Calculated properties

| Formula | Space group | Case | Method | Result |
|---|---|---|---|---|
| Ca2CoZn2 | Immm | on the lattice of Ca2PdZn2 | DFT (PBEsol) | net spin moment 0.05 Bohr magnetons per atom |
| AgZnGaS3 | Cm | -1% biaxial strain in the (001) plane | r2SCANh | calculated smallest valence-to-conduction band gap at the same k-point 1.951 eV |
| TiPtO4 | P2/m | - | DFT-LDA | density of electronic states g(E) within roughly 0.2 eV on either side of the Fermi level 0.116 states/eV per atom |
| SrCaFeGeO6 | F-43m | - | r2SCAN meta-GGA | E_f -2.34 eV/atom |